Task: estimate the r2SCAN+rVV10 result for the etch step *TiCl + HCl(g) → *TiCl-Cl + H (on 1 O) (HCl splitting its H-Cl bond) on chlorinated rutile TiO2(110), with 2.6 terminal Cl and 2.6 bridging Cl per nm² (1.15 nm² cell) (remark: includes the strain of a crowded layer; sensitive to the slab's thickness; the saddle covers only a later part of the step).
Answer: Ti-Cl distance at the transition state (a bond that the reaction forms) 2.68 Å, Cl-H distance at the transition state (a bond that the reaction breaks) 1.37 Å and lower bound on the transition state's imaginary frequency 84 cm-1

Q: What does PBEsol give for Ru self-diffusion in bulk hcp Ru (remark: the same calculation in r2SCAN missed its lab check)?
A: The activation energy including any defect formation is 5.57 eV.

Q: What does r2SCAN+rVV10//rev-vdW-DF2 give for the reaction Ir(EtCp)(cod)* + O* → Ir(cyclo[C(CHCH3)CHCHCHCH])(cod)* + OH* on Ir(111) precovered with 5.0 O per nm² (1.61 nm² cell, cod: 1,5-cyclooctadiene) (remark: the same calculation in rev-vdW-DF2 missed its lab check on clean surfaces' barriers; the clean surface's cell may differ in width)?
A: The energy of the transition state less that on the clean surface, both relative to the gas is -0.07 eV.

Q: What does PBEsol ΔSCF on r2SCAN+rVV10 geometries give for a surface Hf atom (bonded to 6 O and H; 3.3 Å below the adsorbate-free surface's top heavy atom) beside intact adsorbed SiH3(NiPr2) on a-HfO2 with OH coverage of 6.7 nm⁻² (surface coverage 0.84 nm⁻²) (remark: its lab check passed, but had no case like this; one small patch, and a learned potential made the glass; its calibration, in a metal, may not carry over; less sure for a transition metal in a compound)?
A: The core-level Hf 4f7/2 binding energy (from the vacuum level of the adsorbate-free surface, calibrated to one measured line) is 20.36 eV.

Task: estimate the optB88-vdW//rev-vdW-DF2 result for CH3OH(ads) → CH3O(ads) + H(ads) on CoSi(100) with mixed Co/Si termination (remark: the same calculation in rev-vdW-DF2 missed its lab check).
Answer: activation barrier from the adsorbed reactant 0.81 eV and energy of the transition state relative to the gas-phase reactant -0.04 eV

Q: What does r2SCAN on r2SCAN+rVV10 geometries give for a C atom (bonded to O and W, and to Si of the surface) of intact adsorbed W(CO)6 on bare Pnma-NiSi(010) (shortest cell edge along b) (surface coverage 0.89 nm⁻²) (remark: the thin slab distorts; the surface is metastable, as it has a lower form; a bond of the surface opens)?
A: The Bader charge of C (ground state) is -0.26 e, the Bader charge of C (with the core hole, counting its charge) is -0.76 e and the adsorbate's gain of Bader electrons with the core hole (which overstates the charge transfer) is 1.00.

Q: What does HSE06 give for the point defect Ge_{Zr} in baddeleyite (zirconia) (charge -1, spin 1/2, about C1 symmetry, nucleus: Zr with 7 O at 2.04 to 2.28 Å, 3.65 Å from the atom with the most spin) (remark: this charge is never the stable one; the isotropic part is numerically unsure by about 3 MHz; the isotropic part lacks core polarization)?
A: The principal ⁹¹Zr hyperfine value (smallest in size) is -5.25 MHz, the principal ⁹¹Zr hyperfine value (middle in size) is -5.87 MHz and the principal ⁹¹Zr hyperfine value (largest in size) is -9.86 MHz.

Q: What does HSE06 (relaxed in HSE06) give for substitutional N at the O site in amorphous InGaZnO4 quenched at 3 K/ps (O site originally coordinated by Ga (1.82 Å), Zn (1.91 Å) and In (2.07 Å), EF at the CBM, referenced to ½N2 and ½O2) (remark: a learned potential made the glass; not checked against measurements, and a related check on crystals missed; one site in one model)?
A: The formation energy (charge +1) is 5.31 eV, the formation energy (charge 0) is 4.35 eV and the formation energy (charge -1) is 4.02 eV.

Task: estimate the PBE0-D3(BJ)/SMD//B3LYP-D4 result for the HF-induced splitting of the Si–N bond in a water-solvated silicon nitride cluster (SiF3-NH2) (3 added explicit waters, c(etchant) = 1 mol/L, along the associative path) (remark: this method missed its lab check).
Answer: Gibbs energy of the fourth transition state relative to the separated reactants (Si-N breaks and 3 H transfers, 25 °C) 1.1 kJ/mol and Gibbs energy of the product complex relative to the separated reactants (25 °C) -89.8 kJ/mol

Task: estimate the LDA on r2SCAN+rVV10 geometries result for an MFM capacitor of tetragonal (P4mm) KNbO3 (001) with its TiC(001) top and bottom electrodes shorted (16 cation planes thick, ending in NbO2 below and KO above, rock-salt TiC strained to fit the film, abrupt single-domain model, polarized away from the top interface) (remark: not checked against measurements; the electrode is strained by up to 8.1%; sensitive to the k-mesh; carriers spilled into the film in r2SCAN+rVV10, so barriers and fields reflect a pinned band edge, not the interface).
Answer: out-of-plane electric field in the film (negative if it opposes the polarization) -1.7 MV/cm

Q: What does ωB97M-V/C-PCM//B3LYP-D4 give for the aqueous reaction Si(NH2)3-NHSi(OH)3 + HF2⁻ (Si–N scission, SiN_x cluster model) (3 added explicit waters, c(etchant) = 1 mol/L, along the associative path) (remark: this method missed its lab check; the change with temperature is unreliable; probably overstates the barrier, as another protonated group would leave first; ωB97M-V's Si-N barriers are far below those from measured etch rates)?
A: The log10 of the Eyring rate per bond in s⁻¹ (80 °C, 1 mol/L of etchant) is 5.1.

Q: What does optB88-vdW//rev-vdW-DF2 give for CCHCHCHCHCO(ads) → CHCHCHCHC(ads) + CO(ads) on Rh(111) (remark: not checked against measurements)?
A: The reaction energy (each species adsorbed separately) is -0.68 eV.